| crystal | space group | system | method | remark | result |
|---|---|---|---|---|---|
| gaseous SbFCl | - | name: chlorofluoroantimony | ωB97M-V without VV10//ωB97X-D3(BJ) | not checked against measurements | isotropic static electronic polarizability 8.07 Å³ |
| O at the Σ9 (111)/(-1-15)[1-10] asymmetric tilt grain boundary in fcc Cu | - | 1.0 solute atoms per nm² | r2SCAN | this method missed its lab check; a lower structure may exist | most negative segregation energy among the sites, from the most stable site in bulk Cu (negative = attractive) -0.83 eV |
| thermal atomic layer deposition of Mo on Mo(110) using Mo(CH2CHCHCH2)3, O2 and CH3OH, pulsed in that order | - | doses: 10 Pa for 2 s then 100 Pa for 10 s then 100 Pa for 10 s, with 5 s purges | a mean-field microkinetic model on r2SCAN+rVV10//rev-vdW-DF2 (worse than guessing on published processes) | this model missed its lab check; the precursor already loosens a ligand as it lands; the model has no sink for the precursor's carbon, so any that stays limits growth; saturation is unsure, as dense layers rebuild the surface; no growth of Mo, with solid MoO2 favoured; that may be false, as this functional puts deposition too far uphill; not yet steady | net number of Mo atoms deposited per unit area per cycle at 200 °C 0.00 atoms/nm² |
| gas-phase dissociative ionization e⁻ + InMe(NH2)2 → In(NH2)2⁺ + CH3 + 2 e⁻ | - | - | ωB97M-V//ωB97X-D3(BJ) | not checked against measurements | 0 K thermochemical threshold energy 9.42 eV |
| α-cristobalite SiO2(101) slab with single (Q3) silanols at a coverage of 4.9 nm⁻² | - | Hf atom (in C2H7HfO2; bonded to H and 2 O, and to 2 O of the surface) of the adsorbed product of the step O-Hf(OMe)3* → O-HfH(OMe)2* + H2C=O (earlier: Hf(OMe)4 monomer binds at O-H and loses OMe as MeOH), adsorbed at a surface density of 0.61 × 10¹⁴ per cm² | PBEsol ΔSCF on r2SCAN+rVV10 geometries | not checked against measurements; the product may have lower forms; less sure for a transition metal in a compound | core-level Hf 4f7/2 binding-energy shift (relative to Hf bonded to 4 O in gaseous Hf(OMe)4) 0.78 eV |
| InGaZnO4 in a low-density amorphous state at 5.24 g/cm³ | - | O atom (neighbours Ga at 1.87 Å (which has 4 O), In at 2.03 Å (5 O), In at 2.19 Å (5 O); 2.39 Å from the defect) at an O vacancy (charge +2; the missing O was bonded to 1 In and 2 Zn; nearest metals Zn at 2.2 Å, In at 2.4 Å, Zn at 3.0 Å, Ga at 3.1 Å and Ga at 3.2 Å) | HSE06 ΔSCF on r2SCAN geometries | not checked against measurements; a learned potential made the glass; without the cell's charged background, about 0.2 eV higher per unit of positive charge | O 1s core-level binding energy shift relative to the O average in the defect-free film 0.83 eV |
| wurtzite AlN | P63mc | N on Al's site, charge -1, spin 1/2, about Cs symmetry, nucleus: Al with 4 N at 1.86 to 1.90 Å, 5.4 Å from the atom with the most spin, mean of 2 alike | r2SCAN on HSE06 geometries | the isotropic part lacks core polarization | ²⁷Al isotropic hyperfine coupling constant 2.33 MHz; ²⁷Al anisotropic hyperfine constant b (A∥ = a + 2b) 0.22 MHz |
| YRhIn | P-62m, No. 189 | after r2SCAN structural relaxation | r2SCAN | - | ρ₀λ product along a (constant mean free path approximation) 24.8 ×10⁻¹⁶ Ω m²; ρλ along the c axis at constant λ 12.3 ×10⁻¹⁶ Ω m²; constant-mean-free-path ρλ (harmonic mean over the three principal axes) 18.5 ×10⁻¹⁶ Ω m² |
| rutile SnO2 | P4_2/mnm, No. 136 | indium substituting for tin, in the q = -1 charge state | PBEsol | - | on-site force constant of In along the softest direction 12.3 eV/Å²; middle eigenvalue of the on-site force-constant matrix of In 17.7 eV/Å²; largest eigenvalue of the on-site force-constant matrix of In 23.7 eV/Å² |
| reaction 3/2 RuSi(s) + SiH3Cl(g) → 3/4 Ru2Si3(s) + 1/4 SiCl4(g) + 3/2 H2(g) | - | - | r2SCAN+rVV10//rev-vdW-DF2 | not checked against measurements | electronic energy change of the reaction, ΔE -0.55 eV; Gibbs free energy of reaction at 200 °C and 1 bar partial pressure of each gas -0.85 eV; Gibbs free energy of reaction at 300 °C and 1 bar partial pressure of each gas -0.91 eV; Gibbs free energy of reaction at 400 °C and 1 bar partial pressure of each gas -0.97 eV |
| the gas-phase dissociation SnMe(OMe)2 → SnMe(OMe) + OCH3 | - | - | B2GP-PLYP-D3(BJ)//ωB97X-D3(BJ) | not checked against measurements | bond dissociation energy D_0 1.79 eV |
| Ru | P63/mmc | under a constant hydrostatic pressure of 4 GPa, in tension along [2-1-10], other stresses relaxed, stress and strain counted from the hydrostatic state | r2SCAN | - | transverse strain along [0001] at 1% tensile strain -0.2 %; transverse strain along [0001] at 2.5% tensile strain -0.5 %; transverse strain along [0001] at 5% tensile strain -1.0 %; transverse strain along [0001] at 7.5% tensile strain -1.6 %; transverse strain along [0001] at 10% tensile strain -2.2 %; transverse strain along [0001] at 12.5% tensile strain -2.9 % |
| amorphous InGaZnO_x (In/Ga/Zn molar ratio 5/1/3) | - | O atom (bonded to 3 In and 1 Ga; 3.04 Å from the defect) at interstitial H (charge -1; as a hydroxyl; nearest metals Zn at 2.4 Å, In at 2.6 Å, In at 2.7 Å, In at 2.7 Å and In at 2.8 Å) | r2SCAN | not checked against measurements; a learned potential made the glass; it may ionize in a larger cell; metals trap two of the electrons, and in HSE06 such forms are almost never as stable as charge +1; without the cell's charged background, about 0.2 eV higher per unit of positive charge; with the core hole its sign may differ | initial-state oxygen 1s core-electron binding energy minus its mean value in the film without defects 0.13 eV; initial-state chemical shift of the O 1s XPS binding energy from the same atom's defect-free value -0.12 eV |
| monoclinic HfO2 | P2_1/c, No. 14 | ruthenium substituting for hafnium, total magnetic moment 1 μB for q = -1 and 0 μB for q = -2 | HISS | this method missed its lab check | (2-/-) level relative to the valence band maximum 4.72 eV; (2-/-) level's depth below the conduction band minimum 1.86 eV |
| GaN (P63mc) with Sn on 6.25% of the Ga sites (2.7×10²¹ cm⁻³) | - | periodic array of neutral dopants, at the undoped r2SCAN lattice, no spin-orbit coupling | TASK on r2SCAN geometries | not checked against measurements; the Fermi level is uncertain | EF − E_CBM 1.699 eV |
| monoclinic ZrO2 | P21/c | Al on Zr's site next to C on O's site, charge +3, at a 3-fold site of O, C1 symmetry, local vibrational mode: the 2nd highest of 3, mainly a stretch of O-C | r2SCAN | its lab check passed, but had no case like this | harmonic frequency ω 1286 cm^-1; harmonic wavenumber ν̃ with the defect's carbon-12 atom replaced by carbon-13 1253 cm^-1; harmonic LVM frequency with one ¹⁶O located 1.31 Å from the defect C replaced by ¹⁸O 1265 cm^-1 |